{"compound": "BiSb3Se3Te3", "space_group": "Pm", "system": "neutral Bi interstitial, 40-atom cell, from the pure elements", "method": "PET-MAD-S 1.6+D3(BJ) (machine-learned potential)", "E_f [eV]": 1.58}
{"compound": "rhombohedral hafnium zirconium selenide HfZr2Se6", "space_group": "R-3", "system": "two-dimensional structure, N = 2 layers", "method": "LDA", "E_vac − E_VBM [eV]": 5.80}
{"compound": "(0001) ilmenite LiNbO3 surface", "system": "9.2-Å-thick slab", "method": "vdW-DF", "E_vac − E_VBM [eV]": 6.80}
{"compound": "monoclinic ordered Sc0.4In0.2Al0.2Ga0.2N", "space_group": "C2/m", "method": "PBEsol", "enthalpy of formation [eV per atom]": -1.06}